GW (G0W0 from r²SCAN) gives rhombohedral bismuth(III) selenide [No. 166] a computed largest spacing between adjacent energy levels near the Fermi level of 0.691 eV and a computed HOMO-LUMO gap of 0.691 eV. Experimentally, it has a band gap of 0.27 eV (tetradymite, 298 K).

LDA gives Ni₂PdSc₃ [No. 123] a computed band gap Eg of 0.0 eV.

r²SCAN+rVV10 predicts that Se on the Sb site (site 1 of 2) in trigonal GST-147 (1 in 16) has a unit cell dimension a of 4.248 Å, a c-axis lattice parameter of 24.31 Å, an average bond length at the dopant site (6 nearest neighbors) of 3.398 Å and a volumetric strain based on volume per atom of -0.294 %.

r²SCAN predicts that neutral antisite Pt on the Sb sublattice in PtMgLiSb [No. 216] (32-atom cell) has a N(E) within ~0.4 eV of EF of 0.190 states/eV per atom.

PBEsol+DMFT predicts that F on the N site in rock-salt chromium nitride [No. 225] (1 in 16) (remark: not the ground state) has a long-time d-shell moment in the paramagnet (maximum over sites) of 2.618 μB and a maximum instantaneous local moment of a d shell of 2.898 μB.

r²SCAN+D3(BJ) predicts that O on the N site (next to 6 Sc) in AlSc₆N₇ [No. 148] (1 in 14) (remark: doubtful) has an energy of substitution of -3.0 eV.

HSE06 predicts that a (100) film of HfGe2BiO8 (about 10 Å thick, with Se for the outermost O) (remark: doubtful) has a N(E) within ~0.2 eV of EF of 0.099 states/eV per atom.

HSE06 gives Bi₂Si₃S₉ [No. 176] a computed band gap Eg of 2.8 eV.

HSE06 gives a neutral Ag vacancy (6-fold site) in Ca6Ag16N [Im-3m] (46-atom cell, from the pure elements) (remark: doubtful: it includes the strain energy of another functional's geometry) an E_f of 0.6 eV.

HSE06 gives a neutral Al monovacancy (site 1 of 2) in Al₄ZnGeN₆ [No. 8] (36-atom cell, from the pure elements) (remark: doubtful: it includes the strain energy of another functional's geometry) an E_f of 9.5 eV.

PBEsol predicts that Ga₂FeRu₄Mg [No. 123] (remark: not the ground state) has a N(E) within ~0.4 eV of EF of 0.831 states/eV per atom, a spin polarization P close to the Fermi level of 7.96 % and a largest local magnetic moment (spin contribution) of 2.345 μB.

PBEsol predicts that Te on the Cu site in CuBS₂ [No. 122] (1 in 8) (remark: doubtful) has a total spin moment ms of the cell of 0.330 μB and a largest local magnetic moment (spin contribution) of 0.084 μB.

PBEsol gives a neutral Pd monovacancy in Bi₂PdLa [No. 12] (32-atom cell) a N(E) within ~0.4 eV of EF of 0.576 states/eV per atom.

HSE06+D3 predicts that a sheet of ScPS4 [P-1] (1 layer) has an ionization potential (IP) of 7.2 eV.

PBEsol predicts that Rh2Ni [Pmmn] has a N(E) within ~0.2 eV of EF of 1.602 states/eV per atom, a spin polarization P close to the Fermi level of -7.22 %, a GH of 128.1 GPa, a Hill-averaged Young's modulus of 331.3 GPa, a largest local magnetic moment (spin contribution) of 0.471 μB and a Poisson's ratio from the Hill-averaged bulk and shear moduli of 0.293.

PBEsol predicts that a (110) slab of AlZnPtRu [No. 216] (8.5 Å film) has a computed band gap Eg of 0.0 eV.

SevenNet-0 (machine-learned potential) gives Au on the Co site in CsCl-type cobalt monosilicide [No. 221] (1 in 16) an energy of substitution of 2.5 eV.

r²SCAN+SOC gives a neutral N vacancy in Hf6CN2 [P-31m] (27-atom cell, from the pure elements) an E_f of 4.5 eV.

r²SCAN gives CoGaGe [P4/nmm] a N(E) within ~0.2 eV of EF of 0.310 states/eV per atom, a spin polarization P close to the Fermi level of 10.16 % and a largest local magnetic moment (spin contribution) of 0.744 μB.

AM05 predicts that Hg on the Ag site (5-fold site) in Ag₆GeSO₈ [No. 141] (1 in 12) has a computed largest spacing between adjacent energy levels near the Fermi level of 0.203 eV and a computed HOMO-LUMO gap of 0.000 eV.

HISS predicts that a (110) slab of antifluorite rubidium monoxide (4.7 Å film) has a computed band gap Eg of 2.0 eV.

HSE06 gives a (101̄0) slab of Pt₂Ir [No. 164] (16.7 Å film) a work function of 5.5 eV.

HSE06 gives Sc₁₂Y₁₂ON₂₃ [No. 5] a computed largest spacing between adjacent energy levels near the Fermi level of 1.007 eV and a computed HOMO-LUMO gap of 0.000 eV.

r²SCAN+D3(BJ) gives a two-dimensional structure of 2H-tungsten disulfide (1 layer) an average nearest-neighbor distance ⟨dNN⟩ of 2.407 Å, a z_max − z_min of the atomic positions of 3.124 Å and a unit cell dimension a of 3.172 Å.